Calculated properties

## cubic barium tin oxide
a search for surface states (r²SCAN) results
calculated in-gap extent of unoccupied surface states below the bulk CBM: 0.71 eV
calculated extent of occupied surface states into the band gap: 0.30 eV
calculated energy range of the band gap covered by surface states: 1.01 eV